Calculated properties

Q: What does r²SCAN give for a pair of substitutional manganese (replacing molybdenum) and interstitial nitrogen atoms in cubic Mo (Im$\bar{3}$m, cubic) (108-site supercell, 1.85 Å apart, sharing 4 host neighbours, N beside 5 Mo) (remark: the functionals find different magnetic states; this functional magnetizes the host in some of these cells, perhaps spuriously)?
A: The magnetic moment of Mn is 3.00 μB and the magnetic moment of N is 0.03 μB.